DFT results

## a Ga dangling bond (backed by three N) near the interface of SiO2 on the polar faces of Al0.25Ga0.75N, 0.6 Å into the Al0.25Ga0.75N from interface 1, the metal face, (0001), of Al0.25Ga0.75N against SiO2, total charge 0, reaction: among the atoms of Ga-H + HF, a step that breaks Ga-H and O-H and forms Al-F, Ga-O, Ga-O and H-H
HSE06 results
remark: one path at one site in one model; a more direct path may be much lower; may include a change elsewhere in the stack; more than one step, with one saddle converged; not checked against measurements
transition-state energy E$_{TS}$ referenced to the isolated neutral passivated dangling bond and HF(g): -0.19 eV